Compound	Case	Method	Remark	Result
Ru(PF3)_ad → Ru_ad + PF3_ad on O/Ru(0001) (9.8 preadsorbed O atoms/nm²)	A = 1.02 nm²	RPBE//rev-vdW-DF2	the barrier may be too high, as the path starts above the reactants' lowest state; the saddle has no imaginary mode on a rigid slab	activation barrier from the adsorbed reactant 1.49 eV
SO2 adsorbed on the bare (111) facet of Ir	molecular adsorption, coverage 0.98 nm⁻²	r2SCAN+rVV10	-	net Bader charge on the adsorbate -0.44 e; work function change on adsorption 0.52 eV
0.5 ML O(3-fold hollow)/Mo(110)-(2×1)	surface Mo atom (bonded to H, 2 O and 10 Mo; 1.1 Å below the adsorbate-free surface's top heavy atom) beside reacted B2H6 (split into B2H5 (on Mo and O) and H (on Mo)), coverage 0.89 × 10¹⁴ cm⁻²	r2SCAN on r2SCAN+rVV10 geometries	other products may be lower	Bader charge of Mo (ground state) 0.75 e; Bader charge of Mo (with the core hole, counting its charge) 0.28 e
SiMe3(NMe2) adsorbed on amorphous InGaZnO4 with 6.9 OH per nm²	molecular adsorption, coverage 0.86 nm⁻²	r2SCAN+rVV10	one small patch, and a learned potential made the glass; the surface is metastable, as it has a lower form	net Bader charge on the adsorbate 0.09 e; vacuum level shift on adsorption -0.30 eV